Simulation summary

r2SCAN meta-GGA gives Sr3LaAl8 [Pmma, #51] (species: N2) an energy liberated on incorporation of N2 of 5.84 eV per molecule and a relative mass taken up as N2 in the first step of 3.9 %. r2SCAN meta-GGA predicts that Sc16Pt7Ge8 [P1, #1] (species: N2 O2) has an energy liberated on incorporation of N2 of 6.75 eV per molecule, a relative mass taken up as N2 in the first step of 0.8 %, an energy liberated on incorporation of O2 of 11.69 eV per molecule and a relative mass taken up as O2 in the first step of 0.9 %.